DFT results

Formula & System & Functional & La(5d) character of the attached electron's orbital at the anion's equilibrium geometry [%] & La(6s) character of the attached electron's orbital at the anion's equilibrium geometry [%] & Weight of the relaxed anion's excess-electron orbital outside the span of the occupied free-atom shells [%] & Root-mean-square (RMS) radius of the orbital occupied by the extra electron in the geometry-optimized anion [angstrom] \\
\hline
gaseous LaH & name: lanthanum monohydride & ωB97M-V//ωB97X-D3(BJ) & 83 & 9 & 8 & 2.0 \\
gaseous LaBr3 & name: lanthanum tribromide & ωB97M-V//ωB97X-D3(BJ) & 56 & 39 & 5 & 2.2 \\